DFT results

trigonal Si3N4(10-10)/cubic ZnSe(110) junction | r2SCAN+rVV10 with HSE06 band edges | valence band discontinuity ΔE_v (positive if higher in Si3N4) -1.17 eV | conduction band discontinuity ΔE_c (positive if higher in Si3N4) 2.63 eV
P63/mmc NbSe2(0001) on Fm-3m HfO2(111) | r2SCAN+rVV10 with HSE06 band edges (remark: this method failed a lab check: a barrier's change between two metals on one substrate) | n-SBH 3.94 eV | p-SBH 1.49 eV
fcc Cu(111) on cubic BeSe(111)A, coincidence cell 3 | r2SCAN+rVV10 | shortest interatomic distance across the interface 2.35 angstrom | interface dipole potential 1.18 eV
Ir3Zn in contact with a-HfO2 | r2SCAN with HSE06 band edges (remark: a learned potential made the glass; doubtful) | p-SBH 3.35 eV
P-4m2 InGaSb2(100) [zincblende (110)] on F-43m AlP(110) | r2SCAN+rVV10 | interface separation energy 0.736 J/m^2 | shortest interatomic distance across the interface 2.33 angstrom | interface dipole potential -0.515 eV
InxGa1−xAs (x = 0.3125)/GaP1−xSbx (x = 0.5) heterojunction (substrate: In0.625Ga0.375P(001)) | HSE06 with spin–orbit coupling | conduction band discontinuity ΔE_c (positive if higher in GaP0.5Sb0.5) 0.725 eV | valence band discontinuity ΔE_v (positive if higher in In0.3125Ga0.6875As) -0.242 eV | theoretical bandgap of In0.3125Ga0.6875As 0.840 eV | theoretical bandgap of GaP0.5Sb0.5 1.32 eV
PbBi2Te4 on ZrSe2 | r2SCAN+rVV10 | E_b 13.7 meV Å⁻² | interlayer distance 3.48 angstrom | interface dipole energy -0.128 eV
Cu(111) on VN(110) (rock salt structure) | r2SCAN+rVV10 | work of interfacial separation per unit area 2.67 J/m^2 | work of adhesion (lesser of the work of separation and twice the metal surface energy) 2.67 J/m^2 | contact angle θ 63.8 deg | interfacial distance 2.02 angstrom